[LAK on r²SCAN geometries] a-InGaZnO4, O atom (neighbours Ga at 1.89 Å (which has 4 O), Zn at 1.99 Å (4 O), Zn at 2.12 Å (4 O), In at 2.25 Å (4 O); 5.79 Å from the defect) at an O vacancy holding one H (charge 0; as H on metal; the missing O was bonded to 2 In and 1 Ga; nearest metals Ga at 2.1 Å, Ga at 2.3 Å, In at 2.5 Å, In at 2.7 Å and In at 3.4 Å) (remark: a learned potential made the glass; it may ionize in a larger cell; this form is never the stable one in HSE06): s-channel spin population in the atom's projector augmented-wave sphere = 0.016 electrons, p-orbital spin population in the atom's PAW sphere = 0.061 electrons